| compound | symmetry | functional | remark | result | measured |
|---|---|---|---|---|---|
| rhombohedral Sr3BeO4 | R-3c, no. 167 | DFT-r2SCAN | - | hole effective mass in the heaviest direction 3.69 m_e; separation ΔE between the top valence band and the next lower band at the hole band edge 0.00 eV; smallest splitting between the lowest and next conduction bands near the conduction band minimum 1.09 eV; minimum VB1–VB2 splitting over states near the VBM 0.00 eV; abs(E_c↑ − E_c↓) 0.00 eV; absolute VBM offset between spin channels 0.00 eV | - |
| orthorhombic GeBr2 | Pbcn, no. 60 | DFT-r2SCAN | - | hole effective mass in the heaviest direction 0.92 m_e; m*_DOS,h 0.55 m_e; separation ΔE between the top valence band and the next lower band at the hole band edge 0.66 eV; minimum VB1–VB2 splitting over states near the VBM 0.56 eV | - |
| AuAlTe2 | Ibam | r2SCAN+D4 | - | hole effective mass in the heaviest direction 1.73 m_e; m*_DOS,h 0.56 m_e; separation ΔE between the top valence band and the next lower band at the hole band edge 1.22 eV; minimum VB1–VB2 splitting over states near the VBM 1.07 eV | - |
| α-SnSe | Pnma, no. 62 | DFT-r2SCAN | - | hole effective mass in the heaviest direction 0.70 m_e; separation ΔE between the top valence band and the next lower band at the hole band edge 0.38 eV; smallest splitting between the lowest and next conduction bands near the conduction band minimum 0.56 eV; minimum VB1–VB2 splitting over states near the VBM 0.03 eV; smallest hole effective mass m_h* parallel to the layers from r2SCAN 0.17 m_e; in-plane hole mass anisotropy m*_max/m*_min at the r²SCAN level 1.1 | hole mass 0.15 m_e (orthorhombic, density-of-states) |
| Sr2Sn | Pnma | r2SCAN+rVV10 | - | hole effective mass in the heaviest direction 1.88 m_e; separation ΔE between the top valence band and the next lower band at the hole band edge 0.26 eV; smallest splitting between the lowest and next conduction bands near the conduction band minimum 0.56 eV; minimum VB1–VB2 splitting over states near the VBM 0.17 eV; heavier-carrier mean m* 0.46 m_e; contrast between electron and hole directions 37.1 | - |
| cubic Hg3Se2Cl2 | I2_13, no. 199 | r2SCAN+rVV10 | - | hole effective mass in the heaviest direction 2.02 m_e; separation ΔE between the top valence band and the next lower band at the hole band edge 0.09 eV; smallest splitting between the lowest and next conduction bands near the conduction band minimum 0.59 eV; minimum VB1–VB2 splitting over states near the VBM 0.00 eV; heavier-carrier mean m* 2.02 m_e | - |
| tetragonal BaAl2Te4 | P4/nbm, no. 125 | r2SCAN+rVV10 | - | hole effective mass in the heaviest direction 0.86 m_e; separation ΔE between the top valence band and the next lower band at the hole band edge 0.07 eV; smallest splitting between the lowest and next conduction bands near the conduction band minimum 1.09 eV; minimum VB1–VB2 splitting over states near the VBM 0.00 eV | - |
| orthorhombic SrLuScO4 | Cmc2_1, no. 36 | DFT-r2SCAN | - | hole effective mass in the heaviest direction 9.09 m_e; separation ΔE between the top valence band and the next lower band at the hole band edge 0.14 eV; smallest splitting between the lowest and next conduction bands near the conduction band minimum 0.23 eV; minimum VB1–VB2 splitting over states near the VBM 0.06 eV; abs(E_c↑ − E_c↓) 0.00 eV; absolute VBM offset between spin channels 0.00 eV | - |
| NaCdP | Pnma | DFT-r2SCAN | - | hole effective mass in the heaviest direction 1.12 m_e; separation ΔE between the top valence band and the next lower band at the hole band edge 0.04 eV; smallest splitting between the lowest and next conduction bands near the conduction band minimum 0.42 eV; minimum VB1–VB2 splitting over states near the VBM 0.00 eV; abs(E_c↑ − E_c↓) 0.00 eV; absolute VBM offset between spin channels 0.00 eV | - |
| Ac2BeSnO6 | R-3 | DFT-r2SCAN | - | hole effective mass in the heaviest direction 2.05 m_e; separation ΔE between the top valence band and the next lower band at the hole band edge 0.63 eV; smallest splitting between the lowest and next conduction bands near the conduction band minimum 0.38 eV; minimum VB1–VB2 splitting over states near the VBM 0.07 eV; abs(E_c↑ − E_c↓) 0.00 eV; absolute VBM offset between spin channels 0.00 eV | - |
| tetragonal LiFeSe2 | I-42d, no. 122 | DFT-r2SCAN | - | hole effective mass in the heaviest direction 1.15 m_e; separation ΔE between the top valence band and the next lower band at the hole band edge 0.21 eV; smallest splitting between the lowest and next conduction bands near the conduction band minimum 0.18 eV; minimum VB1–VB2 splitting over states near the VBM 0.12 eV | - |
| trigonal Tl2SnAs2S6 | P-3, no. 147 | DFT-r2SCAN | - | hole effective mass in the heaviest direction 2.23 m_e; separation ΔE between the top valence band and the next lower band at the hole band edge 0.23 eV; smallest splitting between the lowest and next conduction bands near the conduction band minimum 1.20 eV; minimum VB1–VB2 splitting over states near the VBM 0.11 eV | - |
| orthorhombic RaBeO2 | Cmce, no. 64 | DFT-r2SCAN | - | hole effective mass in the heaviest direction 15.2 m_e; separation ΔE between the top valence band and the next lower band at the hole band edge 0.00 eV; smallest splitting between the lowest and next conduction bands near the conduction band minimum 0.08 eV; minimum VB1–VB2 splitting over states near the VBM 0.00 eV | - |
| Na2MgSnS4 | P2/m | DFT-r2SCAN | - | hole effective mass in the heaviest direction 14.01 m_e; separation ΔE between the top valence band and the next lower band at the hole band edge 0.25 eV; minimum direct CB1–CB2 splitting near the CBM 3.38 eV; minimum VB1–VB2 splitting over states near the VBM 0.11 eV; abs(E_c↑ − E_c↓) 0.00 eV; absolute VBM offset between spin channels 0.00 eV | - |
| delafossite AgAlO2 | R-3m | DFT-r2SCAN | - | hole effective mass in the heaviest direction 1.47 m_e; separation ΔE between the top valence band and the next lower band at the hole band edge 1.59 eV; smallest splitting between the lowest and next conduction bands near the conduction band minimum 4.85 eV; minimum VB1–VB2 splitting over states near the VBM 1.35 eV | - |
| demicheleite-(Br) (BiSBr) | Pnma | r2SCAN+rVV10 | - | hole effective mass in the heaviest direction 2.38 m_e; separation ΔE between the top valence band and the next lower band at the hole band edge 0.33 eV; smallest splitting between the lowest and next conduction bands near the conduction band minimum 0.00 eV; minimum VB1–VB2 splitting over states near the VBM 0.00 eV; maximum electron or hole effective mass over all directions 2.38 m_e | - |
| rhombohedral Ba2BiTaO6 | R-3, no. 148 | DFT-r2SCAN | - | hole effective mass in the heaviest direction 0.53 m_e; separation ΔE between the top valence band and the next lower band at the hole band edge 1.90 eV; smallest splitting between the lowest and next conduction bands near the conduction band minimum 0.36 eV; minimum VB1–VB2 splitting over states near the VBM 1.47 eV; abs(E_c↑ − E_c↓) 0.00 eV; absolute VBM offset between spin channels 0.00 eV | - |
| triclinic AgIn2Se3I | P1, no. 1 | r2SCAN+rVV10 | - | hole effective mass in the heaviest direction 3.29 m_e; separation ΔE between the top valence band and the next lower band at the hole band edge 0.09 eV; smallest splitting between the lowest and next conduction bands near the conduction band minimum 1.49 eV; minimum VB1–VB2 splitting over states near the VBM 0.01 eV | - |
| orthorhombic InOI | Pmmn, no. 59 | DFT-r2SCAN | - | hole effective mass in the heaviest direction 43.71 m_e; separation ΔE between the top valence band and the next lower band at the hole band edge 0.17 eV; smallest splitting between the lowest and next conduction bands near the conduction band minimum 2.09 eV; minimum VB1–VB2 splitting over states near the VBM 0.00 eV; average in-plane hole effective mass (r2SCAN) 0.67 m_e | - |
| orthorhombic Li4Bi2O5 | Cmcm, no. 63 | DFT-r2SCAN | or more | hole effective mass in the heaviest direction 50 m_e | - |
| orthorhombic LiZn2BO4 | Pmc2_1, no. 26 | DFT-r2SCAN | - | hole effective mass in the heaviest direction 3.66 m_e; separation ΔE between the top valence band and the next lower band at the hole band edge 0.19 eV; smallest splitting between the lowest and next conduction bands near the conduction band minimum 1.63 eV; minimum VB1–VB2 splitting over states near the VBM 0.03 eV; abs(E_c↑ − E_c↓) 0.00 eV; absolute VBM offset between spin channels 0.00 eV | - |
| orthorhombic Sr3PbS4 | Pmmm, no. 47 | DFT-r2SCAN | - | hole effective mass in the heaviest direction 1.46 m_e; separation ΔE between the top valence band and the next lower band at the hole band edge 1.06 eV | - |
| NaPbSeBr | P4/nmm | DFT-r2SCAN | or more | hole effective mass in the heaviest direction 50 m_e | - |
| CaBe2P2 | P-3m1 | DFT-r2SCAN | - | hole effective mass in the heaviest direction 0.63 m_e; separation ΔE between the top valence band and the next lower band at the hole band edge 0.00 eV; smallest splitting between the lowest and next conduction bands near the conduction band minimum 1.01 eV; minimum VB1–VB2 splitting over states near the VBM 0.00 eV; abs(E_c↑ − E_c↓) 0.00 eV; absolute VBM offset between spin channels 0.00 eV | - |
| CuSe2Cl | P21/c | r2SCAN+rVV10 | - | hole effective mass in the heaviest direction 14.87 m_e; separation ΔE between the top valence band and the next lower band at the hole band edge 0.07 eV; smallest splitting between the lowest and next conduction bands near the conduction band minimum 0.23 eV; minimum VB1–VB2 splitting over states near the VBM 0.00 eV; smallest effective mass of holes parallel to the layers 1.00 m_e; ratio of largest to smallest in-plane hole effective mass 1.4 | - |
| trigonal ordered K0.5Li0.5InSb | P3m1, no. 156 | DFT-r2SCAN | - | hole effective mass in the heaviest direction 1.01 m_e; m*_DOS,h 0.92 m_e; separation ΔE between the top valence band and the next lower band at the hole band edge 0.67 eV; minimum VB1–VB2 splitting over states near the VBM 0.53 eV | - |
| tetragonal Tl2SeBr4Cl2 | I4/mmm, no. 139 | r2SCAN+rVV10 | - | hole effective mass in the heaviest direction 3.67 m_e; separation ΔE between the top valence band and the next lower band at the hole band edge 0.22 eV; smallest splitting between the lowest and next conduction bands near the conduction band minimum 1.14 eV; minimum VB1–VB2 splitting over states near the VBM 0.00 eV; abs(E_c↑ − E_c↓) 0.00 eV; absolute VBM offset between spin channels 0.00 eV | - |
| rhombohedral BaTeO3 | R3m, no. 160 | r2SCAN+rVV10 | - | hole effective mass in the heaviest direction 1.67 m_e; separation ΔE between the top valence band and the next lower band at the hole band edge 1.78 eV; smallest splitting between the lowest and next conduction bands near the conduction band minimum 0.00 eV; minimum VB1–VB2 splitting over states near the VBM 1.66 eV | - |
| rhombohedral NaYS2 | R-3m, no. 166 | DFT-r2SCAN | - | hole effective mass in the heaviest direction 2.11 m_e; separation ΔE between the top valence band and the next lower band at the hole band edge 0.00 eV; complexity factor N_v*K* for holes 2.8 | - |
| β-TeI | C2/m, no. 12 | r2SCAN+rVV10 | - | hole effective mass in the heaviest direction 2.11 m_e; separation ΔE between the top valence band and the next lower band at the hole band edge 0.24 eV; smallest splitting between the lowest and next conduction bands near the conduction band minimum 0.06 eV; minimum VB1–VB2 splitting over states near the VBM 0.13 eV | - |
| monoclinic Hg2GeSe4 | Pc, no. 7 | r2SCAN+rVV10 | - | hole effective mass in the heaviest direction 1.54 m_e; separation ΔE between the top valence band and the next lower band at the hole band edge 0.16 eV; smallest splitting between the lowest and next conduction bands near the conduction band minimum 0.70 eV; minimum VB1–VB2 splitting over states near the VBM 0.07 eV | - |
| cubic ordered AgI0.75Br0.25 | Pm-3m, no. 221 | r2SCAN+rVV10 | - | hole effective mass in the heaviest direction 0.49 m_e; separation ΔE between the top valence band and the next lower band at the hole band edge 0.00 eV; smallest splitting between the lowest and next conduction bands near the conduction band minimum 0.48 eV; minimum VB1–VB2 splitting over states near the VBM 0.00 eV; maximum electron or hole effective mass over all directions 0.49 m_e; larger of the electron and hole density-of-states effective masses 1.51 m_e | - |